Calculated properties

Task: estimate the r2SCAN meta-GGA result for TlSe-type thallium indium selenide.
Answer: electronic permittivity 8.44

Task: estimate the r2SCAN meta-GGA result for platinum digermanide (Pnnm).
Answer: density 10.62 g/cm³, energy above competing phases 17 meV/atom, cohesive energy 4.79 eV/atom and states at Fermi level 0.34 per eV per atom

Task: estimate the r2SCAN meta-GGA result for LaGeH (Cmcm).
Answer: density 6.34 g/cm³, energy above competing phases -104 meV/atom, cohesive energy 4.28 eV/atom and states at Fermi level 0.15 per eV per atom

Q: What does r2SCAN meta-GGA give for AsCl5 (Pmmn)?
A: The formation energy is -0.58 eV/atom.

Task: estimate the Boltzmann equation in r²SCAN result for LiNbO3-type MgTiO3 (R3c) (temperature: 300).
Answer: mean lattice thermal conductivity in r2SCAN at 300 K 12.6 W/(m K)
Measurements on MgTiO3 (R-3) find a thermal conductivity of 6.7 W/(m K) (ceramic, 298 K, 1.7% porosity).

Task: estimate the DFT (PBE) result for SrGaSn intermetallic (P6_3mc).
Answer: formation energy -0.52 eV/atom

Q: What does r²SCAN+rVV10 give for K2Li(BF4)3 (P-3c1)?
A: The volume is 13.3 Å³/atom.

Q: What does r2SCAN meta-GGA give for MgIr4Al3 intermetallic (Cmmm)?
A: The plasma energy in r2SCAN is 5.94 eV, the resistivity at 300 K of a square wire 8 nm wide in r2SCAN is 13.3 μΩ cm, the phonon-limited resistivity at 77 K by Ziman's formula in r2SCAN is 0.23 μΩ cm, the rise of the phonon-limited resistivity with temperature at 300 K in r2SCAN is 0.39 % per K, the Drude lifetime of the electrons at 300 K in r2SCAN is 84.1 fs and the ratio of the highest to the lowest resistivity by direction in r2SCAN is 1.08.

Q: What does r2SCAN meta-GGA give for BaLaPt2Sb2 (P-3m1)?
A: The phonon-limited resistivity at 300 K along the best direction is 21.21 μΩ cm, the ratio of the highest to the lowest resistivity by direction is 102.40, the phonon-limited resistivity at 77 K by Ziman's formula in r2SCAN is 6.70 μΩ cm, the rise of the phonon-limited resistivity with temperature at 300 K in r2SCAN is 0.344 % per K, the Drude lifetime of the electrons at 300 K in r2SCAN is 13.9 fs and the plasma energy in r2SCAN is 3.33 eV.

Task: estimate the PET-OMat result for Dy2NiAs2 (dysprosium nickel arsenide) (R-3m).
Answer: rise of pressure for each kelvin at fixed volume and 300 K by a learned potential 2.87 MPa/K

Task: estimate the PBE with independent particles and HSE06's gap result for dipotassium ditelluride (P6_3/mmc) (gap: HSE06, wavelength: 589, thickness: 500).
Answer: electronic permittivity by independent particles 4.89

Task: estimate the DFT (PBEsol) result for La2CI (P6_3/mmc).
Answer: phonon-limited resistivity at 300 K along the best direction 35.75 μΩ cm, ratio of the highest to the lowest resistivity by direction 24.57, phonon-limited resistivity at 77 K by Ziman's formula 8.37 μΩ cm, rise of the phonon-limited resistivity with temperature at 300 K 0.37 % per K, Drude lifetime of the electrons at 300 K 11.0 fs and plasma energy in PBEsol 2.91 eV

Task: estimate the DFT (PBEsol) result for ThAuGe (thorium gold germanide) (P3m1).
Answer: resistivity at 300 K of a square wire 8 nm wide 69.5 μΩ cm

Task: estimate the r2SCAN meta-GGA result for Ag3HgAsO4 (P1).
Answer: mean electron effective mass 0.35 m_e

Q: What does DFT (PBEsol) give for BaRu2P2 (barium ruthenium phosphide) (I4/mmm)?
A: The phonon-limited resistivity at 300 K is 19.7 μΩ cm.

Q: What does HSE06 hybrid DFT give for Na2VO2N (C222_1)?
A: The computed least direct gap is 2.94 eV.